DFT results

Ba2LaRuO6 [P-1], Mn substituting for Ru, 1 in 4 by r2SCAN+rVV10 (remark: not the ground state; doubtful: it includes the strain energy of another functional's geometry) -> substitutional energy -1.3 eV
Sr₁₀Si₁₀O [C2/m, monoclinic], neutral vacancy on the Si sublattice (6-fold site), pure-element reservoirs, 42-atom supercell by HSE (remark: doubtful: it includes the strain energy of another functional's geometry) -> formation energy 1.6 eV
Ba₆GaSb₂ [P31m, trigonal], neutral B in an interstitial position, cell size N_atoms = 27 by HSE -> DOS near EF (about ±0.4 eV) 0.571 states/eV per atom
Zn2SnO4 [Cmmm], (110) surface, 4.8 Å film by r²SCAN -> VBM depth below vacuum 6.3 eV; vs measured: Zn2SnO4 (Fd-3m): ionisation energy = 7.94 eV
(010) Pd₂Ni₃GeSi₃ surface [Amm2, orthorhombic], 5.4-Å-thick slab by HSEsol -> calculated band gap 0.0 eV
RbKOsO₂F₄ [Cm, monoclinic] by SevenNet-0 (machine-learned potential) -> incompressibility 26 GPa
Ir₃Si [I4/mcm, tetragonal] by r²SCAN -> DOS near EF (about ±0.4 eV) 0.547 states/eV per atom
BeZnS2, (11-20) film, about 7 Å thick ({110} on the underlying cubic axes), with Se for the outermost S by PBEsol+D3(BJ) -> VBM depth below vacuum 6.2 eV
Ba3CaRu2O9 [P-3m1] by r²SCAN -> cell parameter a 5.787 Å, c 7.121 Å
TaCo₂Cu [P4/mmm, tetragonal] by vdW-DF3-opt1 (remark: doubtful: the average over energy may be far from the value at the Fermi level itself, and can even change the other way) -> DOS near EF (about ±0.4 eV) 0.291 states/eV per atom
RbKZnGe [Amm2, orthorhombic] by r²SCAN -> incompressibility 17 GPa
Cs₂PdF₄ [P4/mmm, tetragonal], Ba atom occupying a Cs lattice site, sublattice concentration 1/8 by GGA-PBEsol -> calculated largest gap near EF 1.565 eV, calculated highest occupied to lowest unoccupied eigenvalue gap 0.000 eV
(11-20) In₄P₂AsSb surface [P3m1, trigonal], 8.6-Å-thick slab by GGA-PBEsol -> E_vac − E_CBM 3.9 eV
La₆SbAs₂Br₆ [P-31m, trigonal] by rev-vdW-DF2 -> DOS near EF (about ±0.4 eV) 0.403 states/eV per atom, alloy formation enthalpy from the P-3m1 parent compounds La₂SbBr₂ and La₂AsBr₂ 6.496 meV/atom
cubic titanium trialuminide, Sn atom occupying an Al lattice site, sublattice concentration 1/24 by r2SCAN+rVV10 (remark: doubtful: it includes the strain energy of another functional's geometry) -> substitutional energy 1.2 eV
SrAl₄O₇ (strontium dialuminate) [C2/c, monoclinic], Mn atom occupying an Al lattice site (site 1 of 2), sublattice concentration 1/8 by PBEsol+U -> net μ_spin per cell 4 μB, maximum local spin moment 3.802 μB